DFT results

formula, case, theory, remark, "adsorption energy of the intact molecule, negative when bound [eV]"
bare TiSi2 (C54) (001), "Mo(CO)6 adsorbed, 1.57 nm² of surface per supercell", optB88-vdW//r2SCAN+rVV10, not checked against measurements; includes a rearrangement of the surface; the adsorbed molecule has a nearly broken bond; the slab has a lower form, -2.78
bare TiN(100), "bis(cyclopentadienyl)dihydridomolybdenum adsorbed on a full inhibitor layer of acetylacetone (enol) (bound by Hacac → C5H7O2* + ½ H2; 3.4 per nm²), 1.78 nm² cell", optB88-vdW//r2SCAN+rVV10, not checked against measurements, -0.71
"amorphous Si2N2O with 1.7 NH2, 3.4 OH and 3.4 NH per nm²", "B2H6 adsorbed, 1.18 nm² cell", optB88-vdW//r2SCAN+rVV10, not checked against measurements; one patch of a glass that a learned potential made; the slab has a lower form, -0.45
"W (110), bare", "(cyclopentadienyl)tris(dimethylamido)hafnium adsorbed on a full inhibitor layer of iodoethane (bound by EtI → C2H4* + I* + ½ H2; 2.7 per nm²), less one molecule per cell,, 1.48 nm² of surface per supercell", r2SCAN+rVV10, "not checked against measurements; the inhibitors move aside, over an unknown barrier; the reference layer relaxed to a lower form", -1.33
amorphous SiO2 film surface with an areal OH density of 4.1/nm², "RuO4 adsorbed on a full inhibitor layer of 1,2,4-triazole (bound by triazole + OH* → C2H2N3* + H2O; 3.4 per nm²), less one molecule per cell,, 1.45 nm² of surface per supercell", r2SCAN+rVV10, not checked against measurements; one patch of a glass that a learned potential made; the slab has a lower form, -0.54
"Ru (0001), bare", "(cyclopentadienyl)trimethoxohafnium adsorbed on a full inhibitor layer of (dimethylamino)trimethylsilane (bound by SiMe3(NMe2) → SiC5H14N* + ½ H2; 1.9 per nm²), less one molecule per cell,, 1.57 nm² of surface per supercell", optB88-vdW//r2SCAN+rVV10, not checked against measurements, -2.07
"Co (0001), bare", "MoOF4 adsorbed, 0.84 nm² of surface per supercell", optB88-vdW//r2SCAN+rVV10, not checked against measurements; the adsorbed molecule has a nearly broken bond, -1.20
amorphous Al2O3 with 7.2 OH per nm², "TiCl4 adsorbed, 1.11 nm² cell", HSE06-D3(BJ)//r2SCAN+rVV10, not checked against measurements; one patch of a glass that a learned potential made; the slab has a lower form, -1.75